Crystal; Space group; System; Functional; Remark; Result
ordered Hf0.5Zr0.5O2; P-1, No. 2; Si-for-Hf substitution (Si_Hf), alloy with ordered site occupancies; DFT-r2SCAN; -; "μ_Si in the PAW sphere at defect charge state q = +3 -0.01 Bohr magnetons; μ_Si in the PAW sphere at defect charge state q = -1 0.35 Bohr magnetons"
the reaction iPr-amd* → CH3CH(CH3)NCCH3* + CH3CH(CH3)N* on Si-terminated CoSi2(111); -; iPr-amd: N,N'-diisopropylacetamidinate; rev-vdW-DF2; -; "breaking C-N bond distance at the TS 1.86 Å; magnitude of the TS imaginary frequency with the slab atoms held fixed 290 cm⁻¹; q_Bader(ads) at the TS -1.64 e; zero-point energy correction to the forward activation energy -0.10 eV"
gaseous In(OiPr)2⁺; -; singlet, cation of: diisopropoxoindium; ωB97X-D3(BJ); the ion is at best metastable; zero-point energy correction 5.340 eV
non-crystalline InGaZnO4 formed by cooling at 270 kelvin per picosecond; -; "O atom (bonded to 1 Ga and 2 Zn; 3.08 Å from the defect) at an O vacancy holding one H (charge +1; as H on metal; the missing O was bonded to 2 In and 2 Ga; nearest metals Ga at 1.9 Å, In at 2.2 Å, Ga at 2.6 Å, In at 2.8 Å and In at 3.5 Å)"; DFT-r2SCAN; "such values missed their lab check; a learned potential made the glass; the sign means little, as η is near 1"; "oxygen-17 quadrupolar coupling C_Q -3.79 MHz; η_Q 0.94"
GaEt3 adsorbed on bare W(110); -; 0.88 intact molecules per nm²; vdW-DF2; at best metastable, as a reacted form is lower in r2SCAN+rVV10; shortest bond length between an Ga atom of the adsorbate and an W atom of the surface 2.89 Å
V; Im-3m, No. 229; edge dislocation with Burgers vector 1/2⟨111⟩, b ∥ ⟨111⟩ with b = 1/2⟨111⟩, ξ ∥ ⟨112⟩, (110) glide plane, periodic array of dipoles with cores spaced 22 Å; DFT-PBEsol; not checked against measurements; "minimum Voronoi atomic volume deviation from the bulk value in the core region -4.8 %; max[(V_Voronoi − V_bulk)/V_bulk] over core atoms 10.9 %; edge-component core width (25%–75% of the slip) 5.6 Å"
periclase (MgO); -; Al interstitial defect (Al_i), q = +3, n_def = 1 × 10²⁰ cm⁻³, no scattering by free carriers; PBEsol (partly with r2SCAN force constants) + T-matrix and Boltzmann transport; "the same calculation in r2SCAN missed its lab check on dopants that give free carriers; the defect's scattering is probably a little low"; "average defect scattering rate of 2 THz phonons from the force-constant difference alone 110 ns⁻¹; average defect scattering rate of 3 THz phonons from the force-constant difference alone 430 ns⁻¹; average defect scattering rate of 4 THz phonons from the force-constant difference alone 470 ns⁻¹; average defect scattering rate of 6 THz phonons from the force-constant difference alone 250 ns⁻¹; average defect scattering rate of 8 THz phonons from the force-constant difference alone 270 ns⁻¹; average defect scattering rate of 12 THz phonons from the force-constant difference alone 350 ns⁻¹"
gaseous SiMe2F; -; name: fluorodimethylsilicon; CCSD(T)//ωB97X-D3(BJ); not checked against measurements; "vertical ionisation energy (VIE) 7.97 eV; ionization energy (adiabatic) 6.77 eV; vertical EA 0.58 eV; anion vertical detachment energy 1.76 eV"
amorphous In-Ga oxide (In:Ga = 1:1); -; "In atom (bonded to 6 O; 3.14 Å from the defect) at interstitial H (charge -1; as a hydroxyl; nearest metals Ga at 2.5 Å, In at 2.7 Å, Ga at 2.8 Å, In at 3.1 Å and Ga at 3.3 Å)"; HSE06 on r2SCAN geometries; "such values missed their lab check, which had only other elements; a learned potential made the glass; it may ionize in a larger cell; metals trap two of the electrons, and in HSE06 such forms are almost never as stable as charge +1; includes a lasting rearrangement of the glass"; indium-115 quadrupolar coupling C_Q 254 MHz
t-Hf0.5Zr0.5O2:Mg (P42/nmc) with 3.12% Mg on the cation sublattice and 1.56% charge-compensating V_O on the O sublattice; -; +1% biaxial strain relative to the polar phase's (111) plane, lowest-energy orientation for this phase, one Zr16Hf15MgO63 SQS cell; r2SCAN+rVV10; the tetragonal cell is distorted, and is tetragonal only on average; "average AIM (Bader) charge of Mg 1.77 e; average AIM (Bader) charge of Hf 2.73 e; average AIM (Bader) charge of Zr 2.69 e; average AIM (Bader) charge of O -1.36 e"
adsorbed layer of nitrogen atoms on the Si termination of TiSi(210) (lattice constants a > c > b); -; 0.97 nm² of surface per periodic cell; RPBE//rev-vdW-DF2; "not checked against measurements; the surface itself rearranges; the thin slab's top layer has slid"; integral formation energy per adsorbate at 14.4 nm⁻², referred to gaseous N2 -0.46 eV
the reaction Ta(NH2)F* → TaF* + NH2* on N-terminated ε-TaN(10-11); -; -; rev-vdW-DF2; -; "breaking Ta-N bond distance at the TS 3.12 Å; magnitude of the TS imaginary frequency with the slab atoms held fixed 114 cm⁻¹; q_Bader(ads) at the TS 0.27 e; zero-point energy correction to the forward activation energy -0.03 eV"
gas-phase DEA pathway from Al(SH)3 to the fragment anion SH⁻ and its neutral counterpart Al(SH)2; -; -; CCSD(T)//ωB97X-D3(BJ); not checked against measurements; thermodynamic threshold energy at 0 K 1.72 eV
cubic Y2O3; Ia-3, No. 206; In-for-Y substitution (In_Y), 8a site, CN = 6 (O), d_avg = 2.28 Å; r2SCAN with HSE06 band edges; -; "ZPL energy for hole capture by the -2 charge state 4.45 eV; Franck-Condon shift d_FC for capture of a hole by a center of charge -2 1.36 eV; average phonon energy for hole capture in charge state -2 43 meV; lower limit of the Huang-Rhys parameter for hole capture at q = -2 31.6; classical hole capture barrier from the configuration coordinate diagram (initial charge -2) 1.76 eV; emission bandwidth at 300 K for hole capture by a center of charge -2 0.69 eV"
a vacancy of Se in free-standing monolayer 2H-MoSe2; -; -; r2SCAN+rVV10; such values missed their lab check; "acceptor level (0/-) above E_v 1.32 eV; acceptor level (0/-) below E_c 0.25 eV; (0/-1) charge transition level relative to the vacuum level -4.26 eV"
TiC (100), bare; -; reaction MoO2Cl2 → MoOCl2* + O*, cell footprint 1.21 nm²; r2SCAN+rVV10; "this method missed its lab check on barriers; a higher saddle may lie on the way"; "activation energy E_a referenced to the adsorbed state 1.86 eV; TS energy relative to separated reactants -1.76 eV"